Simulation summary

At the RPBE//r²SCAN+rVV10 level, the etch step F2(g) → F (on a further Si and a further Si) + F (on a further Si), with the surface's Si-Si parted (the first reaction of F2 near the Si-Si back bond of (*Si)SiF3; once the site has reacted with 2 F2; Ge in place of one of the site's Si neighbours) on Si(100)-(2×1), with one F on each dimer atom (1.18 nm² cell) (remark: r2SCAN+rVV10 missed its lab check on barriers; another bond may react more easily; the saddle may be that of another motion) shows an energy barrier from the adsorbed state of 0.18 eV, an ETS relative to the separated reactants of 0.30 eV and an overall barrier (largest rise from any state to a later one) of 0.30 eV. According to optB88-vdW//r²SCAN+rVV10, the reaction O-H* + Hf(MeCp)2Me(OMe) → O-Hf(MeCp)2(OMe)* + CH4 (Hf(MeCp)2Me(OMe) = methoxo(methyl)bis(methylcyclopentadienyl)hafnium) on a-TiO2 with a surface OH coverage of 4.1 per nm² (A = 1.46 nm² per cell) (remark: r2SCAN+rVV10 missed its lab check on barriers; one patch of a glass that a learned potential made) has a reaction barrier from the adsorbed state of 0.45 eV and an apparent activation energy relative to the separated reactants of -1.24 eV. According to r²SCAN+rVV10, the etch step (*N)3SiF + HF(g) + NH3(g) → (*N)2SiF2 + *NH + NH3(g) (HF breaking the Si-N back bond, with NH3 as the proton's relay) on amorphous Si3N4 with 4.3 NH2 and 4.3 NH per nm² (at the Si that starts bonded to F at 1.60, N at 1.73, N at 1.76 and N at 1.78 Å, whose 1.73 Å bond breaks, 1.16 nm² cell) (remark: this method missed its lab check on barriers; a higher saddle may lie on the way; its edge-sharing tetrahedra may be unusually reactive; one patch of a glass that a learned potential made; one site of one small amorphous model; other bonds change too; the surface is metastable, as it has a lower form) has an activation energy Ea with respect to the adsorbed reactant state of 1.29 eV, an ETS (relative to separated reactants) of -0.29 eV, an Ea,rev (from an intermediate) of 0.77 eV and an effective activation energy Ea,eff (largest rise from any state to any subsequent state, desorption included) of 1.29 eV. According to HSE06-D3(BJ)//r²SCAN+rVV10, the reaction H* + H* → H2(g) (recombinative desorption) at the two atoms of one dimer (Si-H and Si-H) on Si0.25Ge0.75(001)-2×1:H (A = 2.51 nm² per surface cell) (remark: r2SCAN+rVV10 missed its lab check on barriers; one random arrangement of the alloy) has a ΔE‡ of 2.61 eV and a backward barrier from the adsorbed products of 0.55 eV. At the RPBE//r²SCAN+rVV10 level, the reaction Hhfac → hfac* + H* (by O-H scission; Hhfac = hexafluoroacetylacetone (enol)) on bare Mo(110) surface (A = 1.12 nm² per cell) (remark: r2SCAN+rVV10 missed its lab check on barriers; a lower path may exist) shows a reaction barrier from the adsorbed state of 0.82 eV and an apparent activation energy relative to the separated reactants of -0.23 eV. According to r²SCAN+rVV10, the reaction Ge-H* + TiCl4 → Ge-TiCl3* + HCl (ligand exchange on a hydrogen-ended surface) on H-terminated Ge(100)-(2×1) with one H per dimer atom (A = 1.28 nm² per surface cell) (remark: not checked against measurements) has an energy barrier measured from the adsorbed state of 1.31 eV, a TS energy vs. separated reactants of 0.88 eV, a backward barrier from the adsorbed products of 0.28 eV and an Ea,overall incl. desorption (largest energy increase from any state to a later one) of 1.31 eV. According to HSE06-D3(BJ)//r²SCAN+rVV10, the reaction O-SiPh(OMe)2* + H2O → O-SiPh(OH)(OMe)* + MeOH (co-reactant's ligand exchange; following O-H* + SiPh(OMe)3 → O-SiPh(OMe)2* + MeOH; the grafted Si is bonded to one O of the surface) on OH-terminated amorphous SiO2 (4.1 OH/nm²) (A = 1.45 nm² per surface cell) (remark: r2SCAN+rVV10 missed its lab check on barriers; a higher saddle may lie on the way; one patch of a glass that a learned potential made) has an energy barrier measured from the adsorbed state of 1.24 eV, a TS energy vs. separated reactants of 0.67 eV and a backward barrier from the adsorbed products of 0.77 eV. According to optB88-vdW//r²SCAN+rVV10, the reaction C4H9* + H2 → C4H10 + H* at a full inhibitor layer of butanethiol (bound by BuSH → C4H9* + S* + ½ H2; 2.7 per nm²) on bare W(110) (1.48 nm² cell) (remark: r2SCAN+rVV10 missed its lab check on layers' densities and losses; a higher saddle may lie on the way) has a reaction barrier from the adsorbed state of 0.18 eV, an apparent activation energy relative to the separated reactants of 0.07 eV and a largest step barrier relative to a minimum on the path of 1.06 eV. At the r²SCAN+rVV10 level, the reaction In(CH3)3(g) + NH2* → NH(In(CH3)2)* + CH4(g) (exchange with a surface group; the two bonds swap partners) at a surface Ga atom on H-terminated GaN(0001) apart from the reaction site (θ(H) = 3/4, H adsorbed on a neighbouring Ga atom, in-plane cell area 1.05 nm²) (remark: not checked against measurements; a higher saddle may lie on the way; the saddle covers only a later part of the step; the surface rearranged as it relaxed) shows a ΔE‡ (from an intermediate) of 1.79 eV, a TS energy vs. separated reactants of -1.04 eV, an Ea,rev (from an intermediate) of 0.76 eV and an Ea,overall incl. desorption (largest energy increase from any state to a later one) of 1.89 eV. At the RPBE//r²SCAN+rVV10 level, the reaction CH3O3S* + H2 → MeSO3H + H* at a full inhibitor layer of methanesulfonic acid (bound by MeSO3H → CH3SO3* + ½ H2; 5.4 per nm²) on bare Cu(111) surface (A = 1.48 nm² per cell) (remark: r2SCAN+rVV10 missed its lab check on layers' densities and losses) shows a reaction barrier from the adsorbed state of 0.41 eV, an apparent activation energy relative to the separated reactants of 0.93 eV, a reaction energy with the products still adsorbed, referenced to the separated reactants of -0.21 eV, a reaction energy from the separated reactants to the separated products of -1.20 eV and an energy of desorption of the volatile product of -0.99 eV. According to rev-vdW-DF2//r²SCAN+rVV10, the reaction [C6H6N]* + MoOCl4 → Cl* + [C6H6N]MoOCl3 at a full inhibitor layer of aniline (bound by aniline → C6H6N* + ½ H2; 4.5 per nm²) on pristine (100) surface of TiN (A = 1.78 nm² per cell) (remark: not checked against measurements; an unconfirmed saddle; its electronic state is in doubt; other bonds change too; the adsorbed precursor is ionized, so this holds only at about one per cell) has a reaction barrier from the adsorbed state of 1.17 eV. At the ωB97M-V//r²SCAN+rVV10 level, the reaction In(CH3)3(g) + H* → In(CH3)2* + CH4(g) (exchange with a surface group; the molecule's C atom bonds to the surface group's H atom, and the rest of the molecule stays on the surface) at a surface N atom on H-covered AlN(000-1) (H on three top atoms in four, 1.00 nm² cell) (remark: not checked against measurements) shows an energy barrier measured from the adsorbed state of 1.55 eV, a TS energy vs. separated reactants of -0.28 eV and a backward barrier from the adsorbed products of 1.26 eV. According to r²SCAN+rVV10, the reaction Si2H6(g) → Si2H5* + H* (dissociative adsorption) at two neighbouring rebonded atoms at a step's foot (bare Ge and bare Ge) on otherwise H-passivated Si(001)-2×1 surface with rebonded SB steps (A = 4.73 nm² per surface cell) (remark: this method missed its lab check on barriers) has an energy barrier measured from the adsorbed state of 0.07 eV, a TS energy vs. separated reactants of -0.37 eV, a reverse barrier height Eb,rev of 1.72 eV and an overall energy barrier (largest rise from any state to a later one) of 0.07 eV. At the r²SCAN+rVV10 level, the reaction H* + H* → H2(g) (recombinative desorption) at an atom of a step's edge and the lower terrace's nearest (C-H and Si-H) on H-covered 4H-SiC(0001) with bilayer steps (2.62 nm² cell) (remark: this method missed its lab check on barriers) shows a ΔE‡ of 3.79 eV and a backward barrier from the adsorbed products of 0.19 eV. At the rev-vdW-DF2//r²SCAN+rVV10 level, the reaction H2O → OH* + H* (dissociative adsorption) on Ru(0001) with a 0.25 ML p(2×2) O overlayer in hcp hollow sites (A = 1.01 nm² per surface cell) (remark: r2SCAN+rVV10 missed its lab check on barriers) shows an energy barrier measured from the adsorbed state of 0.72 eV, a TS energy vs. separated reactants of -0.12 eV and a reverse barrier height Eb,rev of 0.01 eV. At the HSE06-D3(BJ)//r²SCAN+rVV10 level, the reaction O-H* + Ru(acac)2(CO)2 → O-Ru(acac)(CO)2* + Hacac (Ru(acac)2(CO)2 = bis(acetylacetonato)dicarbonylruthenium) on amorphous MoO3 surface bearing 4.1 OH groups per square nanometer, a model of the native oxide on Mo metal (A = 1.46 nm² per cell) (remark: r2SCAN+rVV10 missed its lab check on barriers; from a constrained structure, not a true saddle; one patch of a glass that a learned potential made) shows a reaction barrier from the adsorbed state of 0.91 eV and an apparent activation energy relative to the separated reactants of -0.35 eV. At the HSE06-D3(BJ)//r²SCAN+rVV10 level, the ligand transfer O* + TiF4 → O-TiF3* + F*, which hands F to a top Zn atom (originally bonded to 3 O) on clean wurtzite ZnO(10-10) surface (surface area of 1.34 nm² per cell) (remark: not checked against measurements; a higher saddle may lie on the way; the ligand ends on another atom; the saddle may be that of another motion) shows an energy barrier from the adsorbed state of 0.83 eV, an ETS relative to the separated reactants of -1.47 eV and a transition-state energy relative to the final state, ETS − EFS of 0.89 eV. According to r²SCAN+rVV10, the reaction Mo(MeCp)(CO)2(NO) → Mo(MeCp)(CO)(NO)* + CO (Mo(MeCp)(CO)2(NO) = dicarbonyl(methylcyclopentadienyl)(nitrosyl)molybdenum) on Cu2O(100) with 5.6 bridging OH per nm² (a model of copper's native oxide) (1.43 nm² cell) (remark: this method missed its lab check on barriers) has a reaction barrier from the adsorbed state of 1.39 eV and an apparent activation energy relative to the separated reactants of 0.48 eV. According to RPBE//r²SCAN+rVV10, the ligand transfer F* + SiCl2(CH3)2 → Cl* + SiFCl(CH3)2, which hands Cl to a top Al atom (originally bonded to 4 F and 2 O) on amorphous AlOF (1.39 nm² cell) (remark: r2SCAN+rVV10 missed its lab check on barriers; a higher saddle may lie on the way; one site of one small amorphous model; the barrier may be largely the molecule's release from another site; the starting site has a lower form) has an energy barrier from the adsorbed state of 1.62 eV, an ETS relative to the separated reactants of 1.74 eV, a backward barrier from the adsorbed product state of 1.86 eV and an Ea,overall (largest rise from any state to a later one, incl. desorption) of 1.74 eV. At the rev-vdW-DF2//r²SCAN+rVV10 level, the reaction O-H* + HfCpCl3 → O-Hf(C5H5)Cl2* + HCl (HfCpCl3 = trichloro(cyclopentadienyl)hafnium) on hydroxylated m-ZrO2(-111) surface (4.5 bridging OH/nm²) (A = 1.33 nm² per cell) (remark: r2SCAN+rVV10 missed its lab check on barriers; a higher saddle may lie on the way; an unconfirmed saddle; includes a rearrangement of the surface) shows a reaction barrier from the adsorbed state of 1.38 eV. At the rev-vdW-DF2 on r²SCAN+rVV10 geometries level, the reaction Nb-O + H2O → Nb-OH + H-O of one molecule with one Nb-O bond in amorphous Nb2O5 (at one 2 Å bond picked as typical, with the attacked Nb bonded to 6 O, and the leaving O to 2 Nb at an angle of 163° to the bond) (remark: barely checked against measurements; a learned potential made the glass; other bonds change too; probably about 0.2 eV too low, to judge by coupled cluster on molecules; the search is unsure in glasses with a metal; includes the molecule's move from another atom, where it may react more easily; the attacked bond doesn't fully break) shows an E_act with respect to the molecule's most favorable state next to the bond of 1.28 eV. At the ωB97M-V//r²SCAN+rVV10 level, the reaction N-H* + Ru(tmm)(CO)3 → N-Ru(CO)3(tmm·H)* (Ru(tmm)(CO)3 = tricarbonyl(trimethylenemethane)ruthenium) on amorphous Si2N2O with 1.7 NH2, 3.4 OH and 3.4 NH per nm² (1.18 nm² cell) (remark: r2SCAN+rVV10 missed its lab check on barriers; a lower path may exist; its edge-sharing tetrahedra may be unusually reactive; one patch of a glass that a learned potential made; the slab has a lower form) shows a reaction barrier from the adsorbed state of 1.77 eV and an apparent activation energy relative to the separated reactants of 1.00 eV. According to RPBE//r²SCAN+rVV10, the reaction BuSH → C4H9S* + H* (by C-H scission; BuSH = butanethiol) on bare Pt(111) surface (A = 1.07 nm² per cell) (remark: r2SCAN+rVV10 missed its lab check on barriers; its electronic state is in doubt) has a reaction barrier from the adsorbed state of 1.18 eV and an apparent activation energy relative to the separated reactants of 0.85 eV. According to RPBE//r²SCAN+rVV10, the reaction Mg(C5H5)2(g) + H* → MgC5H5* + C5H6(g) (exchange with a surface group; the molecule's C atom bonds to the surface group's H atom, and the rest of the molecule stays on the surface) at a surface Ga atom on hydrogen-covered In0.25Ga0.75N(0001) (H coverage of 3/4 monolayer, surface supercell of 1.11 nm²) (remark: not checked against measurements; one random arrangement of the alloy) has a ΔE‡ (from an intermediate) of 1.19 eV, a TS energy vs. separated reactants of 1.71 eV, an Ea,rev (from an intermediate) of 0.13 eV and an Ea,overall incl. desorption (largest energy increase from any state to a later one) of 1.71 eV.